Computed values

amorphous As2Se3, reaction Se-Se + H2O → Se-OH + H-Se of one molecule with one Se-Se bond, at one 2.36 Å bond picked as typical, with the attacked Se bonded to 1 Se and 1 As, and the leaving Se to 1 Se and 1 As at an angle of 108° to the bond, in the product by r²SCAN+rVV10 (remark: a learned potential made the glass) → Bader charge on the attacked Se atom 0.32 e, Bader charge of the leaving selenium -0.05 e, partial charge (Bader) on the molecule's O -1.08 e, Bader charge of the transferred hydrogen -0.02 e
amorphous GeSe₂ network, reaction Se-Se + CH3OH → Se-OCH3 + H-Se of one molecule with one Se-Se bond, at one 2.34 Å bond picked as typical, with the attacked Se bonded to 1 Se and 1 Ge, and the leaving Se to 1 Se and 1 Ge at an angle of 98° to the bond, with the molecule beside it, before it reacts by r²SCAN+rVV10 (remark: a learned potential made the glass) → Bader charge on the attacked Se atom -0.22 e, Bader charge of the leaving selenium -0.19 e, partial charge (Bader) on the molecule's O -1.19 e, Bader charge of the transferred hydrogen 0.60 e